Computed values

compound & symmetry & system & method & remark & result \\
\hline
alpha-strontium cyanamide & - & Sr-site Ba (Ba_Sr), 1 out of 8 & r²SCAN+rVV10+SOC & doubtful: it includes the strain energy of another functional's geometry & substitution energy 0.27 eV \\
(010)-oriented HfW₂RuO₈ surface & Cmm2 & 6.9 Å thick & r²SCAN & - & surface energy 1.20 J/m² \\
CoPdAs₆ & C2/m & neutral missing As atom (v_As) (site 2 of 4), supercell of 32 atoms & r²SCAN & - & density of states within about 0.4 eV of the Fermi level 0.323 states/eV per atom \\
CdZn₂Se₃ & P3m1 & Zn-site Al (Al_Zn) (site 1 of 2), 1 out of 8 & r²SCAN & - & lattice constant a 4.138 Å; lattice constant c 10.20 Å; mean distance from the doped site to its 4 nearest neighbours 2.459 Å; change in volume per atom 1.933 % \\
(101)-oriented Mn₃Ni₂ surface & P4/mmm & 10.8 Å thick & HSEsol & - & density of states within about 0.2 eV of the Fermi level 0.198 states/eV per atom; spin polarisation near the Fermi level 18.24 %; largest spin moment on one atom 4.389 μB \\
Ba₃Ti₂PbO₉ & Amm2 & neutral missing Ba atom (v_Ba) (site 1 of 2), supercell of 30 atoms & r²SCAN & doubtful & net spin moment of the cell 2 μB \\
MgScIrPt & P4mm & neutral missing Mg atom (v_Mg), 32-atom cell, μi = μi(pure element) & GGA-PBEsol & - & defect formation energy 2.92 eV \\
Pt2Si & I4/mmm & Ca substituting for Pt, 1 in 16 & r²SCAN+SOC & - & density of states within about 0.4 eV of the Fermi level 0.401 states/eV per atom \\
Y₂Zn₂In & P4/mbm & neutral antisite Zn on the In sublattice (Zn_In), 30-atom cell, μi = μi(pure element) & r²SCAN+SOC & doubtful: it includes the strain energy of another functional's geometry & defect formation energy 0.90 eV \\
RuPt₂Ni₂Al₅ & P4mm & - & HSE & doubtful: it includes the strain energy of another functional's geometry & energy of formation -0.94 eV per atom \\
WPt₆Au & P4/mmm & neutral antisite W on the Au sublattice (W_Au), 32-atom cell, μi = μi(pure element) & mBEEF & doubtful: it includes the strain energy of another functional's geometry & defect formation energy -0.37 eV \\
ilmenite-type ZnSiO3 & R-3 & W substituting for Si, 1 in 8 & PBEsol+SOC & - & net spin moment of the cell 1.94 μB; largest spin moment on one atom 1.391 μB; largest orbital moment on one atom, in size 0.641 μB \\
GaAlAs₂ & Pm & neutral missing As atom (v_As) (site 6 of 6), 48-atom cell, μi = μi(pure element) & r²SCAN & - & defect formation energy 4.04 eV \\
ZrMoN2 & P-6m2 & S substituting for N (next to 3 Mo and 2 Zr), 1 in 16 & rVV10 & - & density of states within about 0.4 eV of the Fermi level 0.482 states/eV per atom \\
(100)-oriented Mg₅S₄Se surface & I4/mmm & 7.4 Å thick & SG4 & - & computed smallest direct gap 1.192 eV \\
(112̄0)-oriented BaMoF₆ surface & R3̄m & 11.2 Å thick & BEEF-vdW & doubtful & largest spin moment on one atom 1.756 μB \\